one-shot HSE06 on r2SCAN+rVV10 orbitals and geometries gives an unsupported (101) thin film of I41/amd anatase TiO2 with a thickness of 2 metal-atom layers (pristine surface) (remark: not checked against measurements; these methods wrongly put other TiO2 phases below rutile) an energy relative to bulk rutile (P42/mnm) of 213.6 meV per cation and an energy of the bulk counterpart above bulk rutile (P42/mnm) of -90.5 meV per cation.